Simulation summary

ordered Hf0.5Zr0.5O2 in Pc, monoclinic, Hf-site vacancy (VHf), polar orthorhombic phase, Hf and Zr in alternate (001) planes, charge -3, spin 1/2, about C1 symmetry, nucleus: Hf with 7 O at 2.04 to 2.26 Å, 3.21 Å from the atom with the most spin by PBEsol on HSE06 geometries (remark: this charge is never the stable one) → spin density integrated over the atom's Voronoi cell -0.003 electrons
reaction SiCl* + H* → HCl* + Si* on Ru(0001) by rev-vdW-DF2 (remark: this method missed its lab check; probably too high; only an estimate, as no saddle converged) → E_act vs. separately adsorbed reactants 2.03 eV
amorphous InGaZnO4 quenched at 270 K/ps, Ga atom (bonded to 3 O; to 4 O without the defect; 1.80 Å from the defect) at an O vacancy (charge 0; the missing O was bonded to 2 Ga and 1 Zn; nearest metals Zn at 1.6 Å, Ga at 1.8 Å, Ga at 1.8 Å, Zn at 3.2 Å and In at 3.4 Å) by DFT-r2SCAN (remark: not checked against measurements; a learned potential made the glass; with the core hole its sign may differ) → initial-state Ga 1s core-level binding energy shift relative to the Ga average in the defect-free film 0.29 eV, Ga 1s binding energy shift in the initial-state approximation, relative to the same atom without the defect 0.50 eV
gas-phase reaction LaF → La + F by a collision-limit estimate on PBE0-D3(BJ) (remark: not checked against measurements; spin-orbit coupling is treated only roughly; a ground state's spin is unsure) → upper-bound log10 k(p→∞) at 200 °C, with k in s⁻¹ -55.7, upper-bound log10 k(p→∞) at 300 °C, with k in s⁻¹ -43.3, upper-bound log10 k(p→∞) at 400 °C, with k in s⁻¹ -34.5
ZB InAs, Er on In's site, neutral by PBEsol (partly with r2SCAN force constants) + T-matrix and Boltzmann transport (remark: the same calculation in r2SCAN missed its lab check; the host's gap nearly or wholly closes in this functional) → defect density required to reduce the lattice thermal conductivity by 10% at room temperature 6e+18 cm⁻³, defect density required to reduce the lattice thermal conductivity by 50% at room temperature 1.3e+20 cm⁻³
bare Si(100), with buckled dimers (p(2×2)) versus dried amorphous SiO2, with strained, exposed Si and 1.4 free OH per nm², initial uptake of methylsilane with no inhibitor, at 10 Pa precursor by transition-state theory on optB88-vdW//r2SCAN+rVV10 (no better than guessing on published processes) (remark: r2SCAN+rVV10 missed its lab check on sticking probabilities; first steps on ideal surfaces, not a film's selectivity; one patch of a glass that a learned potential made; the limits are for a further step that takes 1 s or no time; the slab has a lower form; this approach missed its lab check on selectivity; uptake on bare Si may be too low) → lower limit of the log10 uptake rate ratio (bare Si to dried SiO2) at 400 °C 1.3, lower limit of the log10 uptake rate ratio (bare Si to dried SiO2) at 500 °C 1.1, lower limit of the log10 uptake rate ratio (bare Si to dried SiO2) at 600 °C 0.0, log10 uptake rate ratio (bare Si over dried SiO2, 400 °C, upper bound) 2.5, log10 uptake rate ratio (bare Si over dried SiO2, 500 °C, upper bound) 3.8, log10 uptake rate ratio (bare Si over dried SiO2, 600 °C, upper bound) 5.1
bare CoSi2(111), ending in a Si-Co-Si trilayer, C atom (bonded to 2 H, N and C; one of 4 alike) of intact adsorbed SiH2(NEt2)2, coverage 0.91 per nm² by r2SCAN ΔSCF on r2SCAN+rVV10 geometries (remark: not checked against measurements; partly dissociated, with a bond stretched by over 18%; at best metastable, as a reacted form is lower) → core-level C 1s binding-energy shift (relative to C bonded to 2 H, N and C in gaseous SiH2(NEt2)2, after adding the adsorbate-free surface's work function) -0.51 eV, initial-state part of the C 1s shift (relative to C bonded to 2 H, N and C in gaseous SiH2(NEt2)2, after adding the adsorbate-free surface's work function) 1.44 eV, final-state (screening) part of the C 1s shift (relative to C bonded to 2 H, N and C in gaseous SiH2(NEt2)2, after adding the adsorbate-free surface's work function) -1.95 eV
reaction Mo((CH3)3CNH)((CH3)3CN)(NH)* + H* → Mo((CH3)3CN)(NH)* + (CH3)3CNH2* on Mo/N-terminated β-Mo2N(001) by rev-vdW-DF2 (remark: this method missed its lab check) → E_act vs. separately adsorbed reactants 1.80 eV
surface decomposition of CH3C(CH)OH* to CH3C(CH)O* + H* on the Si termination of NiSi2(111) by rev-vdW-DF2 (remark: this method missed its lab check) → activation barrier relative to the adsorbed reactant 0.75 eV
amorphous Al2SiO5, reaction Al-O + HF → Al-F + H-O of one molecule with one Al-O bond, at one 1.8 Å bond picked as typical, with the attacked Al bonded to 4 O, and the leaving O to 1 Si and 2 Al at angles of 92° and 138° to the bond by r2SCAN+rVV10 (remark: this method missed its lab check on reaction energies; a learned potential made the glass; the search is unsure in glasses with a metal) → Gibbs free energy of reaction at 25 °C with each gas at 1 bar 0.56 eV, Gibbs free energy of reaction at 400 °C with each gas at 1 bar 1.13 eV, Gibbs free energy of reaction at 900 °C with each gas at 1 bar 1.86 eV
symmetric Σ51 (117) [1-10] tilt boundary in fcc copper by DFT-r2SCAN (remark: not checked against measurements; the cut leaves faces that lie above the crystal's plain ones) → work of separation, W_sep 3.04 J/m2
reaction H2O* + I* → HI* + OH* on the Al/Co-terminated CoAl(110) surface by harmonic transition-state theory on RPBE//rev-vdW-DF2 → log10 of the forward rate constant in s⁻¹ at 200 °C, per site at unit coverages -3.2, log10 of the forward rate constant in s⁻¹ at 300 °C, per site at unit coverages -0.6, log10 of the forward rate constant in s⁻¹ at 400 °C, per site at unit coverages 1.2, log10 kb (s⁻¹ per site, unit coverages) at 300 °C 10.9
beta-silicon nitride, Au at an interstitial site (Au_{i}), charge 0, spin 1/2, about C3h symmetry, nucleus: N with 3 Si at 1.73 to 1.74 Å, 5.42 Å from the atom with the most spin, mean of 6 alike by DFT-HSE06 → smallest-magnitude principal value of the ¹⁴N hyperfine tensor 0.73 MHz, ¹⁴N HFC principal value Aii (second largest in magnitude) 0.75 MHz, principal ¹⁴N hyperfine coupling constant of largest magnitude 1.12 MHz, core contribution to A_iso(¹⁴N) -0.07 MHz
Nb(CO)4(ads) → Nb(CO)3(ads) + CO(ads) on NbSi2(10-12) with Si termination by harmonic transition-state theory on r2SCAN+rVV10//rev-vdW-DF2 (remark: the same calculation in rev-vdW-DF2 missed its lab check on barriers) → log10 kb (s⁻¹ per site, unit coverages) at 300 °C 3.6
amorphous In-Ga-Zn oxide (In:Ga:Zn = 5:1:3), O atom (bonded to 4 In; 3.15 Å from the defect) at an O vacancy holding two H (charge 0; as two H on metals; the missing O was bonded to 3 In and 1 Zn; nearest metals In at 2.0 Å, In at 2.5 Å, Zn at 2.5 Å, In at 2.7 Å and In at 2.8 Å) by HSE06 on r2SCAN geometries (remark: such values missed their lab check; a learned potential made the glass; includes a lasting rearrangement of the glass) → ¹⁷O C_Q 3.67 MHz
zirconium trialuminide in I4/mmm, tetragonal, randomly distributed Zr_Al substitutional defects, D0_23 structure, 2.9 defects per 100 lattice sites, i.e. 4% of the Al sublattice by r2SCAN on PBEsol geometries → estimated relative weight of Zr states in the Fermi-level PDOS 82 %, estimated relative weight of Al states in the Fermi-level PDOS 18 %